Simulation summary

transition-state theory on ωB97M-V//r²SCAN+rVV10 predicts that the reaction O-H* + HfCp(NMe2)3 → O-Hf(C5H5)(NMe2)2* + HNMe2 (HfCp(NMe2)3 = (cyclopentadienyl)tris(dimethylamido)hafnium) at a full inhibitor layer of 3-hexyne (bound by hexyne + H* → C6H11*; 2.5 per nm²) on amorphous HfO2 with 6.7 OH per nm² (1.19 nm² cell, gas at 10 Pa) (remark: not checked against measurements; a surface atom is drawn up, over an unknown barrier; an unconfirmed saddle; one patch of a glass that a learned potential made; with estimated vibrations) has a log10 of the net rate per site in s⁻¹, ignoring competing reactions (150 °C) of -22.9, a log10 of the net rate per site in s⁻¹, ignoring competing reactions (250 °C) of -19.9 and a log10 of the net rate per site in s⁻¹, ignoring competing reactions (350 °C) of -17.8.
transition-state theory on ωB97M-V//r²SCAN+rVV10 predicts that the reaction Mo(NMe2)4 → MoC8H24N4* (in which the surface's N-Si bond parts; Mo(NMe2)4 = tetrakis(dimethylamido)molybdenum) on amorphous Si₃N₄ surface with 4.3 NH₂ nm⁻² and 4.3 NH nm⁻² (1.16 nm² cell, gas at 10 Pa) (remark: r2SCAN+rVV10 missed its lab check on sticking probabilities; a structure isn't fully relaxed; its edge-sharing tetrahedra may be unusually reactive; one patch of a glass that a learned potential made; other bonds change too; the adsorbed and transition states count from slightly different forms of the surface; the slab has a lower form; with estimated vibrations) has a log10 of the net rate per site in s⁻¹, ignoring competing reactions (150 °C) of -8.9, a log10 of the net rate per site in s⁻¹, ignoring competing reactions (250 °C) of -7.8, a log10 of the net rate per site in s⁻¹, ignoring competing reactions (350 °C) of -7.0 and a log10 of the net rate per site in s⁻¹, ignoring competing reactions (450 °C) of -6.5.
transition-state theory on HSE06-D3(BJ)//r²SCAN+rVV10 predicts that the reaction O-[C3H9Si]* + MoCl5 → O-MoCl4* + [C3H9Si]Cl at a full inhibitor layer of (dimethylamino)trimethylsilane (bound by SiMe3(NMe2) + H* → SiC3H9* + C2H7N; 3.9 per nm²) on amorphous Ta2O5 with 4.7 OH per nm² (1.27 nm² cell, gas at 10 Pa) (remark: not checked against measurements; a higher saddle may lie on the way; an unconfirmed saddle; one patch of a glass that a learned potential made; other bonds change too; the slab has a lower form; with estimated vibrations) has a log10 of the net rate per site in s⁻¹, ignoring competing reactions (250 °C) of -21.3, a log10 of the net rate per site in s⁻¹, ignoring competing reactions (400 °C) of -16.5 and a log10 of the net rate per site in s⁻¹, ignoring competing reactions (550 °C) of -13.5.
transition-state theory on rev-vdW-DF2//r²SCAN+rVV10 predicts that the reaction Ru(dmbd)(CO)3 → C9H9O3Ru* + H* (by C-H scission; Ru(dmbd)(CO)3 = tricarbonyl(2,3-dimethylbutadiene)ruthenium) on Pt(111) (clean surface) (1.07 nm² cell, gas at 10 Pa) (remark: this method missed its lab check on sticking probabilities; assumes that the H is carried off; its electronic state is in doubt; the adsorbed molecule has a nearly broken bond; with estimated vibrations) has a log10 of the net rate per site in s⁻¹, ignoring competing reactions (150 °C) of 4.2, a log10 of the net rate per site in s⁻¹, ignoring competing reactions (250 °C) of 4.1, a log10 of the net rate per site in s⁻¹, ignoring competing reactions (350 °C) of 4.1 and a log10 of the net rate per site in s⁻¹, ignoring competing reactions (450 °C) of 4.1.